Compound & Symmetry & System & Functional & Remark & Lowest phonon resonance frequency (sharp or broad resonance) in the scattering phase shifts [THz] \\
\hline
ZnInGaO$_4$ & R3m & Ir$_{Zn}$, ordered structure, +3 charge state & PBEsol (partly with r2SCAN force constants) + T-matrix & not checked against measurements; the defect's scattering is probably a little low; a charged defect's resonance can depend on the cell's size; the real, disordered material conducts heat much less well & 2.3 \\
β-Ga2O3 & C2/m & Ni on Ga's site, octahedral Ga site, charge +1 & r2SCAN + T-matrix & not checked against measurements; the defect's scattering is probably a little low; a charged defect's resonance can depend on the cell's size; the change in the bonds probably reaches beyond the atoms calculated & 5.2 \\
cubic diamond (C) & - & Al$_{C}$, +1 charge state with 2 unpaired e⁻ & r2SCAN + T-matrix & not checked against measurements; leaves out scattering by the defect's spin or reorientation; rough, as its spin state depends on the k-points; sensitive to a small gap between the defect's levels & 11 \\
zinc-blende BP & F-43m & Mg$_{i}$, q = +2 & PBEsol (partly with r2SCAN force constants) + T-matrix & not checked against measurements; from a small supercell, whose images affect the defect strongly & 11 \\
4H-SiC & - & Pd$_{C}$, 4H polytype, C(h) site, q = 0 & HSE06 (partly with r2SCAN force constants) + T-matrix & not checked against measurements; from a small supercell, whose images affect the defect strongly & 3.4 \\
bixbyite In$_2$O$_3$ & Ia-3 & P$_{O}$, +5 charge state, P relaxes to an interstitial-like position next to the vacated site & r2SCAN + T-matrix & not checked against measurements; the defect's scattering is probably a little low; a charged defect's resonance can depend on the cell's size; rough, as an atom is too loosely held to be harmonic & 0.79 \\
baddeleyite-type HfO$_2$ & - & O vacancy, fourfold-coordinated O site, +2 charge state & HSE06 (partly with r2SCAN force constants) + T-matrix & not checked against measurements; the defect's scattering is probably a little low; a charged defect's resonance can depend on the cell's size; the host's anharmonic force constants fit less well than usual; a lower structure may have been missed; this charge state may not be the stable one & 5.0 \\
MgO & Fm-3m & Re on Mg's site, charge +2, 3 unpaired electrons & PBEsol (partly with r2SCAN force constants) + T-matrix & not checked against measurements; the defect's scattering is probably a little low; a charged defect's resonance can depend on the cell's size; leaves out scattering by the defect's spin or reorientation & 4.1 \\
corundum (Al$_2$O$_3$) & - & C$_{Al}$, q = 0, 1 unpaired e⁻, off-site C & HSE06 (partly with r2SCAN force constants) + T-matrix & not checked against measurements; leaves out scattering by the defect's spin or reorientation & 8.6 \\